Calculated properties

HSE06 hybrid DFT predicts that O on F's site next to interstitial F in CaF2 (Fm-3m) (remark: O_F–F_i(-2) is lower with its parts further apart) has a M<sub>tot</sub> (q = -2) of 0 Bohr magnetons.